According to r2SCAN+SOC, a neutral Cu vacancy in AuCuIn4 (space group P4/mmm) (24-atom cell, from the pure elements) (remark: doubtful) has a formation enthalpy of 0.6 eV. At the rVV10 level, As on the Te site (As_Te) (site 1 of 7) in ordered WS₀.₂₅Te₁.₇₅ (space group P3m1) (1 in every 28 substituted) shows an energy of substitution of 0.6 eV. According to DFT (PBEsol), a neutral V vacancy in a sheet of VPO5 (28-atom cell) has a total magnetic moment per cell of 1 μ_B and a maximum atom-resolved spin moment of 0.283 μ_B. According to DFT (PBEsol), Ga substituting for Al (site 1 of 2) in D022 VAl3 (space group I4/mmm) (1 in 27) has an energy of substitution of 0.0 eV. At the mBEEF level, Fe on the Pt site (Fe_Pt) in PtBa₃O₄ (space group I4/mmm) (1 in every 4 substituted) (remark: doubtful: it includes the strain energy of another functional's geometry) shows an energy of substitution of -0.7 eV. According to HSE06+D3(BJ), TeAsCl (space group P6₃mc) (remark: doubtful: it includes the strain energy of another functional's geometry) has an enthalpy of formation of -0.3 eV atom⁻¹. At the PBEsol+DMFT level, the Ga₂Co₂Y (100) surface (space group I4/mmm) (film thickness 4.0 Å) shows a long-time d-shell moment in the paramagnet (maximum over sites) of 0.376 μ_B, a largest instantaneous d-shell moment m_inst of 1.444 μ_B and a mass enhancement m*/m of 1.463. According to r2SCAN meta-GGA, Ti₃WZrC₅ (space group R3m) has a lattice parameter a of 3.117 Å and a lattice constant c of 38.26 Å. At the r2SCAN meta-GGA level, Ru on the Fe site (Ru_Fe) (site 2 of 3) in Fe₃NbLi₄O₁₂ (space group P2) (1 in every 6 substituted) (remark: not the ground state) shows a lattice parameter a of 4.823 Å, a unit-cell edge length b of 8.175 Å, a lattice constant c of 4.900 Å, an average of the 6 shortest interatomic distances from the doping site of 1.933 Å and a per-atom volume change ΔV/V_0 of 1.715 %. At the HSE06+D3 level, ordered In₀.₂₅Al₀.₆₂₅Ga₀.₁₂₅Te₀.₁₂₅Se₀.₃₇₅S₀.₅ (space group Cm) shows a theoretical band gap of 0.8 eV. According to PET-MAD-S 1.6 (machine-learned potential), ordered Cu₂Si₀.₅Ge₀.₅Te₃ (space group Cm) has a bulk modulus of 55 GPa. At the r2SCAN meta-GGA level, a neutral vacancy on the Cu sublattice (V_Cu) (6-fold site) in GaCu₄Y (space group Cmmm) (cell size N_atoms = 36) shows a mean outward NN displacement Δr around the defect of -0.018 Å and a maximum host-atom displacement of 0.157 Å. According to DFT (PBEsol), a neutral Ge antisite on the W site (Ge_W) (next to 3 Ge and 7 Si) in W₃GeSi₅ (space group Fmm2) (cell size N_atoms = 27) has a density of states N(E) averaged over approximately E_F ± 0.4 eV of 0.232 states/eV per atom. According to DFT (PBEsol), a (100) slab of CuPd₂Fe (film thickness ca. 8 Å, Miller indices {110} referred to the underlying tetragonal lattice) has a lattice parameter a of 3.879 Å, a unit-cell edge length b of 7.002 Å, a mean nearest-neighbour distance of 2.563 Å and a thickness between the outermost atoms of 5.820 Å. At the r2SCAN meta-GGA level, Zn3Al2Se6 (space group R3) shows a theoretical largest energy gap near the Fermi level of 2.372 eV and a theoretical highest occupied to lowest unoccupied eigenvalue gap of 2.372 eV. At the DFT (PBEsol) level, a neutral O interstitial in TaRh7 (space group Fm-3m) (32-atom cell, Rh-rich) shows a formation enthalpy of 0.6 eV.